Within HSE06, K2BiSbS2Se2 [Cm] is found to have a computed energy band gap of 1.5 eV.